compound; symmetry; theory; remark; hole effective mass mh* harmonically averaged over directions [m₀]
YNaGe2S4; P2/m; LAK; -; 0.545
InIrS4; P2/m; PBEsol; doubtful: the gap is so narrow that the bands may be inverted; 0.718
C11H24Cl6In2Te2; P-1; r²SCAN+D3(BJ); -; 3.532
Pd2Ca2TeSeO12; C2; r²SCAN+rVV10; doubtful; 4.745
HfZr2Pt4As4; I-42m; HLE17; -; 0.367
MgGeTeO6; P312; r²SCAN-L; doubtful; 3.117
Ga7AlTe2Se6; P3m1; PBEsol; -; 0.241
NaBiS2; Cmmm; PBEsol; doubtful; 1.097